Simulation summary

Formula  System  Theory  Remark  Overall ΔE per removed atom [eV]
SnF<sub>4</sub>(001) facet  reaction Sn* + 4 F* + 3 HI(g) → Sn vacancy + SnFI3(g) + 3 HF(g) at a top Sn atom (originally bonded to 6 F), cell area 1.65 nm²  RPBE//r²SCAN+rVV10  r2SCAN+rVV10 missed its lab check on which materials etch  -0.44
6-coordinate surface site on α-AlF<sub>3</sub>(01-12)  reaction Al* + 3 F* + H(Me2amd)(g) → Al vacancy + AlF2(Me2amd)(g) + HF(g) (Me2amd = N,N'-dimethylacetamidinate) at a top Al atom (originally bonded to 6 F), cell area 1.92 nm²  RPBE//r²SCAN+rVV10  r2SCAN+rVV10 missed its lab check on which materials etch  3.07
LaCl<sub>3</sub>(10-10) facet  reaction La* + 3 Cl* + 3 HNMe2(g) → La vacancy + La(NMe2)3(g) + 3 HCl(g) at a top La atom (originally bonded to 8 Cl), cell area 1.96 nm²  HSE06-D3(BJ)//r²SCAN+rVV10  r2SCAN+rVV10 missed its lab check on which materials etch  9.50
surface-fluorinated monoclinic HfO<sub>2</sub>(-111) (F coverage: 18.3 atoms/nm²)  reaction Hf* + 4 F* + CH3COOH(g) → Hf vacancy + HfF3(CH3COO)(g) + HF(g) at a top Hf atom (originally bonded to 6 F; already out on the surface, 6.3 Å from its lattice site), on a reconstructed surface, cell area 1.31 nm²  r²SCAN+rVV10  this method missed its lab check on which materials etch; the surface has many rebuilt forms, and lower ones may exist; the surface is metastable, as it has a lower form  2.65
β-ZrF4(100) with one added ZrF4 unit  reaction Zr* + 4 F* + Htfac(g) → ZrF3(tfac)(g) + HF(g) (tfac = trifluoroacetylacetonate) at the added Zr atom (originally bonded to 6 F), 1.54 nm² cell  HSE06-D3(BJ)//r²SCAN+rVV10  r2SCAN+rVV10 missed its lab check on which materials etch  1.51
ScF<sub>3</sub>(100) at its fivefold site  reaction Sc* + 3 F* + 3 CH3SH(g) → Sc vacancy + Sc(SCH3)3(g) + 3 HF(g) at a top Sc atom (originally bonded to 5 F), cell area 1.62 nm²  ωB97M-V//r²SCAN+rVV10  r2SCAN+rVV10 missed its lab check on which materials etch; includes a rearrangement of the surface; the vacancy's form may be peculiar to r2SCAN+rVV10  8.40
GaF3(01-12) at its sixfold site  reaction Ga* + 3 F* + 2 HNMe2(g) → Ga vacancy + GaF(NMe2)2(g) + 2 HF(g) at a top Ga atom (originally bonded to 6 F), 2.01 nm² cell  ωB97M-V//r²SCAN+rVV10  r2SCAN+rVV10 missed its lab check on which materials etch  5.11